{"compound": "GaAlAs2Sb4", "space_group": "Cm", "method": "DFT (r2SCAN)", "heat of formation [eV atom⁻¹]": 0.02}
{"compound": "AcAgOSe", "space_group": "P4/nmm", "system": "(110) in-plane biaxial strain of +1%", "method": "r2SCAN+D3(BJ)", "lowest optical-branch frequency at the BZ center (negative for an imaginary mode) [cm^-1]": 41.86, "average electronic part of the relative permittivity": 6.356, "zero-frequency electronic refractive index (directional average)": 2.521}
{"compound": "ScGa4AlN6", "space_group": "P3m1", "method": "DFT (PBEsol)", "me* [mₑ]": 0.21}
{"compound": "Mg4Pt3AuGa2", "space_group": "C2", "method": "DFT (r2SCAN)", "mean bond length at the Ga site for 4-fold coordination [Å]": 2.511}
{"compound": "YSn2N3", "space_group": "I4/mmm", "method": "rev-vdW-DF2", "mean atomic volume [Å^3/atom]": 14.5}
{"compound": "Y4HfZr3Sb4", "space_group": "C2/m", "method": "SevenNet-0 (machine-learned potential)", "bulk modulus B0 [GPa]": 82}
{"compound": "Sc3Ni2Zn", "space_group": "P4/mmm", "method": "DFT (PBEsol)", "lowest optical-branch frequency at the BZ center (negative for an imaginary mode) [cm^-1]": 94.27}
{"compound": "TiAlGe", "space_group": "P-62m", "method": "DFT (PBEsol)", "total magnetic moment per atom [Bohr magnetons per atom]": 0.06}
{"compound": "SrPdSi3", "space_group": "I4mm", "method": "OFR2", "heat of formation [eV atom⁻¹]": -0.54}
{"compound": "BaTiMnAs2O", "space_group": "Pmmm", "method": "DFT (r2SCAN)", "total magnetic moment per atom [Bohr magnetons per atom]": 0.57}
{"compound": "SnSTe", "space_group": "P-6m2", "system": "same cell size and shape as TiSTe", "method": "rVV10", "average nearest-neighbor distance [Å]": 2.862, "mean bond length between the Sn site and its 6 nearest neighbours [Å]": 2.862}
{"compound": "GaAg3", "space_group": "P-6m2", "method": "hybrid DFT (HSE06)", "heat of formation [eV atom⁻¹]": -0.01}
{"compound": "RbCdSb", "space_group": "P6_3/mmc", "system": "same cell size and shape as CsCdSb", "method": "LC-ωPBE", "calculated energy gap [eV]": 4.69}
{"compound": "SrLaLiSSe2", "space_group": "Cmcm", "method": "DFT (PBEsol)", "remark": "without LO-TO splitting", "maximum zone-center phonon frequency (no LO-TO splitting) [cm^-1]": 419}
{"compound": "FeNi2Ge", "space_group": "Fm-3m", "method": "WC", "total magnetic moment per atom [Bohr magnetons per atom]": 0.79}
{"compound": "Nb3Mo4Cu", "space_group": "I4/mmm", "method": "MACE-MPA-0 (machine-learned potential)", "Hill-averaged shear modulus GH [GPa]": 51.25, "E_VRH [GPa]": 142.4, "single-crystal elastic constant C11 [GPa]": 297.2, "single-crystal elastic constant C12 [GPa]": 197.1, "single-crystal elastic constant C13 [GPa]": 166.4, "single-crystal elastic constant C33 [GPa]": 284.5}
{"compound": "MgPbZnSe3", "space_group": "P3m1", "method": "DFT (r2SCAN)", "directionally averaged hole effective mass (harmonic mean) [mₑ]": 0.639}
{"compound": "Y3Ni2Au", "space_group": "P4/mmm", "method": "DFT (r2SCAN)", "remark": "without LO-TO splitting", "maximum zone-center phonon frequency (no LO-TO splitting) [cm^-1]": 179}
{"compound": "BaAgInGa2", "space_group": "Imm2", "method": "DFT (PBEsol)", "mean atomic volume [Å^3/atom]": 23.8}
{"compound": "Mg2CuN2", "space_group": "C2/m", "method": "r2SCAN+rVV10", "heat of formation [eV atom⁻¹]": -0.45}
{"compound": "Cu2In2S3Te", "space_group": "C2", "method": "PET-MAD-S 1.6+D3(BJ) (machine-learned potential)", "bulk modulus B0 [GPa]": 66}
{"compound": "Rb2K2SrCa3Sb4", "space_group": "Fmm2", "method": "DFT (LDA)", "remark": "doubtful", "directionally averaged hole effective mass (harmonic mean) [mₑ]": 2.470}
{"compound": "Si2CGe", "space_group": "P6_3mc", "system": "(0001) in-plane biaxial strain of -0.75%", "method": "DFT (PBEsol)", "mean atomic volume [Å^3/atom]": 14.9}
{"compound": "CsKPdC2", "space_group": "P3m1", "method": "DFT (PBEsol)", "Hill-averaged shear modulus GH [GPa]": 13.03, "E_VRH [GPa]": 34.70, "single-crystal elastic constant C11 [GPa]": 32.79, "single-crystal elastic constant C12 [GPa]": 18.92, "single-crystal elastic constant C13 [GPa]": 12.33}